DFT results

formula  space group  system  functional  remark  result
cubic La$_2$O$_3$  -  substitutional hafnium on the lanthanum site (Hf$_\text{La}$), at the 8a Wyckoff position with 6 O nearest neighbours, average distance 2.45 Å  HSE06  spin-orbit coupling matters here, and is left out; a less sure level; may be too shallow; less sure for a partly filled d or f shell; r2SCAN misplaces the host's 4f levels; the host's gap may be too narrow; this method missed its lab check  (1+/0) donor level above the valence band 4.43 eV; (1+/0) donor level below the conduction band 0.51 eV
Be-substituted AlAs (F-43m, Al-site dopant fraction 6.25%, dopant concentration 1.4×10²¹ cm⁻³)  -  periodically repeated neutral dopants, lattice constants fixed at the undoped r2SCAN values, no SOC  LAK on r2SCAN geometries  not checked against measurements  Fermi energy measured down from the top of the valence band in the dopant-free host with as many holes and a uniform neutralizing background 0.230 eV
interstitial hydrogen in amorphous indium hafnium zinc oxide (In:Hf:Zn = 3:1:2)  -  averaged across sites  HSE06 (relaxed in HSE06)  a learned potential made the glass; not checked against measurements; leaves out levels buried in the valence band, so may be too shallow; some of its traps are shallow in r2SCAN, and may ionise in a larger cell  filled Kohn-Sham defect level relative to the conduction band minimum, charge -1, as a hydroxyl beside two trapped electrons -1.19 eV
Rh  Fm-3m  cleavage through a sheet of Cr on Rh sites in the (111) plane, 4.0 Cr per nm² or 1 per 4 primitive cells of the plane, neutral cell, cut between atomic planes 2.19 Å apart  r2SCAN+rVV10 on r2SCAN geometries  the same calculation in r2SCAN missed its lab check; r2SCAN probably overstates the clean faces' magnetism  segregation energy per Cr atom from the bulk to the relaxed fracture surface (negative for an embrittler) 0.04 eV; relative change in relaxed W$_{sep}$ vs. the pure crystal 0.4 %
Mo  Im-3m  cleavage through a sheet of Ge on Mo sites in the (100) plane, 2.52 Ge per nm² or 1 per 4 primitive cells of the plane, neutral cell, cut between atomic planes 1.58 Å apart  r²SCAN  not checked against measurements; r2SCAN probably overstates the clean faces' magnetism  ideal work of separation to form two relaxed surfaces 6.00 J/m^2
MgO  #225  substitutional sodium on the magnesium site (Na$_\text{Mg}$), N↑ − N↓ equivalent to 1 μB at q = 0 and 0 μB at q = -1  DD-r2SCAN  -  (0/1−) acceptor level above the valence band 1.33 eV; (0/1−) acceptor level below the conduction band 7.29 eV
GeSe$_2$ (amorphous)  -  one Ne atom, transition-state structure in one cell's limiting constriction, whose centre lies 2.06 Å from the nearest atom of the undistorted network, shortest contact 2.75 Å from guest Ne to host Se  r2SCAN+rVV10  a learned potential made the glass; the top is approximate, as no saddle converged  net Bader charge of the neon atom -0.05 e; maximum atomic displacement of the glass 0.78 Å; E$_{strain}$ (glass) 0.32 eV
GaAs (F-43m) with Zr on 3.12% of the Ga sites (6.9×10²⁰ cm⁻³)  -  periodic array of neutral dopants, at the undoped r2SCAN lattice, no spin-orbit coupling  LAK on r2SCAN geometries  not checked against measurements  E$_c$(L) − E$_{CBM}$ in the undoped host 0.269 eV; doping-induced shift of the L valley relative to the conduction band edge -0.002 eV
the gas-phase silylation Rh(hfac)(CO)2 + SiH2Cl2 → Rh(SiHCl2)(CO)2 + Hhfac  -  Hhfac: hexafluoroacetylacetone (enol), hfac: hexafluoroacetylacetonate  PBE0-D3(BJ)//ωB97X-D3(BJ)  not checked against measurements  ΔH$_{TS}$ (298 K, singlet, step 1 of 2, vs. separated reactants) 42.9 kJ/mol
substrate-free HfO$_2$ film 6 cation layers thick, cut parallel to the (101) plane of the tetragonal P42/nmc crystal  -  indexed on a 3.6 × 3.6 × 5.2 Å cell, with 2 H2O taken up on each face, doped with 1 Si for Hf per 45 Å² cell, dopants in the middle layers  LDA on r2SCAN+rVV10 geometries  not checked against measurements; sensitive to the arrangement of H; its sign can depend on which middle layer the dopants took  change in the vacuum-level step ΔE$_{vac}$ due to doping (high-E$_{vac}$ minus low-E$_{vac}$ surface, labeled before doping) -0.15 eV
gas-phase proton-transfer reaction Al(C$_2$H$_5$)$_2$I + HI → Al(C$_2$H$_5$)I$_2$ + C$_2$H$_6$  -  -  ωB97M-V//ωB97X-D3(BJ)  -  Eckart tunneling coefficient of the highest-lying transition state at 100 °C 1.2; Eckart tunneling coefficient of the highest-lying transition state at 200 °C 1.1; Eckart tunneling coefficient of the highest-lying transition state at 300 °C 1.1; Eckart tunneling coefficient of the highest-lying transition state at 400 °C 1.1
clean Ru(0001)  -  band of the antisymmetric deformation of CH3 bonded to Ga (4 modes per cell) at the reacting site after the step GaMe3 → GaMe2* + Me*, cell area 1.0 nm²  r2SCAN+rVV10  such values missed their lab check in r2SCAN+rVV10; the product may have lower forms  lowest harmonic frequency in the band 1405 cm-1; harmonic wave number of the uppermost mode in the band 1440 cm-1